First-principles data

According to DFT-HSE06, orthorhombic Pca2_1 ZrO2:Ge with Ge on 6.25% of cation sites and the dopants put into adjacent cation planes in turn, the planes normal to the polar phase's c axis (zero external stress, Zr30Ge2O64 periodic cell, one domain, index 1 for the long axis and 3 for the polar axis, pointing along P relative to fluorite) (remark: not checked against measurements) has an elastic constant C11 of 274 GPa, an elastic constant C22 of 382 GPa, an elastic constant C33 of 399 GPa, an elastic constant C23 of 136 GPa, an elastic constant C13 of 85 GPa and an elastic constant C12 of 113 GPa.